First-principles data

[DFT-PBE] Nb8N5 (Cmmm): cell parameter a = 6.130 Å, unit-cell parameter b = 8.786 Å, length of lattice vector c = 6.157 Å, density = 8.146 g cm⁻³, ⟨d_NN⟩ = 2.176 Å